First-principles data

formula, space group, system, theory, remark, result
rhombohedral RuIr, #166, -, DFT-r2SCAN, -, net spin moment 0.0 μB per atom
orthorhombic Cs2Ni3PdTe4, #21, -, DFT-r2SCAN, the magnetic order is undecided, net spin moment 0.3 μB per atom
monoclinic Gd2O3, #12, (20-1) face, DFT-r2SCAN, -, ionization energy 6.1 eV
trigonal MgNi2Ga2, #164, -, DFT-HSE06, -, calculated density 6.46 g/cc; decomposition energy (negative if stable) 66 meV atom⁻¹
orthorhombic BeAl2SiN4, #33, -, DFT-HSE06, -, calculated Eg 6.4 eV
cubic Y3SbSe3, #214, -, DFT-HSE06, -, calculated direct band gap 0.88 eV; calculated band-gap energy (incl. SOC) 0.69 eV
tetragonal LaInN2, #122, -, DFT-HSE06, -, mean atomic volume 18 A^3/atom
trigonal CaBe2As2, #164, -, r2SCAN with spin-orbit coupling, -, r2SCAN+SOC band gap 0.86 eV
hexagonal Ca6MnN5, #193, -, DFT-HSE06, -, calculated Eg 2.4 eV
rhombohedral CsLuO2, #166, -, r2SCAN+rVV10, -, calculated Eg 2.7 eV
monoclinic Ag3Co3TiO8, #10, -, r2SCAN+U+rVV10, -, mean atomic volume 11 A^3/atom
orthorhombic RbCa23Zr3TaO32, #42, -, r2SCAN0, without LO-TO splitting, ω_max(Γ) 732 cm^-1